First-principles data

baddeleyite-type hafnium oxide, Mg-Sc pair (Mg_Hf–Sc_Hf) | PBE0 (remark: the host may rearrange around Mg_Hf(+1)) | complex binding energy for (Mg_Hf–Sc_Hf)⁰ from Mg_Hf⁺¹ + Sc_Hf⁻¹ (isolated defects minus complex) 0.68 eV